DFT-r2SCAN gives Be3AsP in I212121 a theoretical density of 3.17 g/cm³, a formation energy with respect to competing phases of 3 meV atom⁻¹ and a cohesion energy of 3.78 eV per atom.
r2SCAN+D4 gives chalcopyrite lithium gallium telluride a theoretical density of 4.66 g/cm³ and a formation energy with respect to competing phases of -24 meV atom⁻¹.
r2SCAN+rVV10 predicts that Cs4SnTe2Se in Cm has a theoretical density of 4.17 g/cm³, a formation energy with respect to competing phases of 51 meV atom⁻¹ and a cohesion energy of 2.88 eV per atom.
DFT-r2SCAN gives LaIr3Sn4 in P4/mmm (ISPIN = 1) a theoretical density of 11.30 g/cm³, a cohesion energy of 5.26 eV per atom and a DOS(EF) of 0.57 per eV per atom.
As measured, Mn2SiO4 (olivine, Pnma) has a density of 4.129 g/cm³ (single crystal, 298 K). r2SCAN+U gives Mn2SiO4 in I-42m a theoretical density of 3.52 g/cm³.
r2SCAN+rVV10 gives CsCu3TiS4 in P-43m a theoretical density of 3.88 g/cm³, a formation energy with respect to competing phases of 232 meV atom⁻¹ and a cohesion energy of 4.14 eV per atom.
DFT-r2SCAN gives BaNi2Sn2 in C2/m a theoretical density of 7.01 g/cm³, a formation energy with respect to competing phases of 30 meV atom⁻¹, a cohesion energy of 3.99 eV per atom and a DOS(EF) of 0.52 per eV per atom.
Experiment gives RbAuF4 (KBrF4 type, I4/mcm) a density of 5.25 g/cm³ (powder, X-ray density). DFT-r2SCAN gives rubidium tetrafluoroaurate (RbAuF4) in Pm-3m a theoretical density of 3.70 g/cm³ and a cohesion energy of 3.19 eV per atom.
r2SCAN+rVV10 gives Rb3CuPb4 in Pmmn a theoretical density of 6.13 g/cm³ and a cohesion energy of 2.60 eV per atom.
DFT-r2SCAN gives TaV4N5 in P-6m2 a theoretical density of 8.39 g/cm³, a formation energy with respect to competing phases of 51 meV atom⁻¹, a cohesion energy of 6.36 eV per atom and a DOS(EF) of 0.09 per eV per atom.
r2SCAN+rVV10 predicts that V2F7 in Imma has a theoretical density of 3.22 g/cm³, a formation energy with respect to competing phases of 16 meV atom⁻¹ and a cohesion energy of 4.98 eV per atom.
DFT-r2SCAN gives CsAlS2 in P-43m a theoretical density of 2.49 g/cm³, a formation energy with respect to competing phases of 165 meV atom⁻¹ and a cohesion energy of 3.94 eV per atom.
DFT-r2SCAN gives CsTl4F5 in P21/m a theoretical density of 7.13 g/cm³, a formation energy with respect to competing phases of 30 meV atom⁻¹ and a cohesion energy of 3.39 eV per atom.
r2SCAN+U predicts that Li2CrVO4 in R-3m has a theoretical density of 4.25 g/cm³.
DFT-PBE gives hexagonal FeInO3 in P63/mmc a theoretical density of 6.02 g/cm³, a formation energy with respect to competing phases of 15 meV atom⁻¹ and a cohesion energy of 4.72 eV per atom.
DFT-PBE gives LaIrAl2Si in I4mm a theoretical density of 7.03 g/cm³, a cohesion energy of 5.44 eV per atom and a DOS(EF) of 0.45 per eV per atom.
r2SCAN+rVV10 gives TlBiSn2S6 in Pmn21 a theoretical density of 6.01 g/cm³, a formation energy with respect to competing phases of 13 meV atom⁻¹ and a cohesion energy of 3.53 eV per atom.
DFT-r2SCAN gives V2Sb in I4/mmm a theoretical density of 6.79 g/cm³, a formation energy with respect to competing phases of 0 meV atom⁻¹, a cohesion energy of 4.24 eV per atom and a DOS(EF) of 0.38 per eV per atom.
r2SCAN+rVV10 gives Y2SnC6 in P-3m1 a theoretical density of 4.79 g/cm³, a cohesion energy of 6.76 eV per atom and a DOS(EF) of 0.159 per eV per atom.
r2SCAN+U gives Li3Mn2In3O8 in P-4m2 a theoretical density of 5.79 g/cm³ and a formation energy with respect to competing phases of 20 meV atom⁻¹.
DFT-r2SCAN gives NaMoNF3 in Cc a theoretical density of 3.77 g/cm³, a formation energy with respect to competing phases of 152 meV atom⁻¹ and a cohesion energy of 4.49 eV per atom.
r2SCAN+rVV10 gives strontium metaborate (SrB2O4) in C2/c a theoretical density of 3.41 g/cm³, a formation energy with respect to competing phases of 29 meV atom⁻¹ and a cohesion energy of 6.65 eV per atom.
r2SCAN+rVV10 predicts that PaPS in P4/nmm has a theoretical density of 8.43 g/cm³, a formation energy with respect to competing phases of 27 meV atom⁻¹, a cohesion energy of 6.02 eV per atom and a DOS(EF) of 1.05 per eV per atom.
DFT-r2SCAN gives La4Cu5Sb8 in P4mm a theoretical density of 7.45 g/cm³, a formation energy with respect to competing phases of 25 meV atom⁻¹, a cohesion energy of 4.03 eV per atom and a DOS(EF) of 0.20 per eV per atom.